KNa3Te2O6 (space group P-3) by MS2 (remark: doubtful: it includes the strain energy of another functional's geometry) -> energy of formation -1.6 eV per atom
In2SeS (space group R3m) by PET-OMat-S+D3(BJ) (machine-learned potential) -> energy of formation -0.5 eV per atom
Cu6PtNi (space group P-6m2) by revTPSS (remark: doubtful: it includes the strain energy of another functional's geometry) -> energy of formation 0.0 eV per atom
YCl (space group R-3m), nanosheet, 1 layer by PBE+D3(BJ) -> energy of formation -1.5 eV per atom
SnHf3O8 (space group P3m1) by PBE -> energy of formation -2.8 eV per atom
W2Co5Mo (space group Cmmm) by PBEsol -> energy of formation 0.0 eV per atom
ZrCo6Ge6 (space group P6/mmm) by PET-OMat-S (machine-learned potential) -> energy of formation -0.3 eV per atom
BiInSe3 (space group C2/m) by LDA -> energy of formation -0.4 eV per atom
HfZrSi2O8 (space group I-4m2) by PBEsol -> energy of formation -3.3 eV per atom
CuSiO3 (space group Pmma) by PBE+D3(BJ) (remark: not the ground state) -> energy of formation -1.8 eV per atom
ilmenite NiTiO3 (space group R-3) by r2SCAN (remark: not the ground state; doubtful: it includes the strain energy of another functional's geometry) -> energy of formation -2.5 eV per atom [measured: formation enthalpy = -1202.4 kJ/mol (298 K)]
ScAlPb4Nb2O12 (space group Amm2) by PBEsol (remark: doubtful: it includes the strain energy of another functional's geometry) -> energy of formation -2.3 eV per atom